Computed values

crystal; system; theory; remark; log10 of the equilibrium fractional coverage of the molecular (non-dissociated) precursor state at 400 °C, ignoring its reactions
dried a-SiO2 substrate with strained Si exposed at the surface and free OH at 1.4 groups/nm²; "MoCl5 adsorbed on a full inhibitor layer of aniline (bound by aniline → C6H6N* + H*; 1.4 per nm²), less one molecule per cell,, in-plane cell area 1.45 nm², pressure of the gas 10 Pa"; transition-state theory on HSE06-D3(BJ)//r2SCAN+rVV10; "not checked against measurements; one patch of a glass that a learned potential made; the slab has a lower form; with estimated vibrations"; -5.3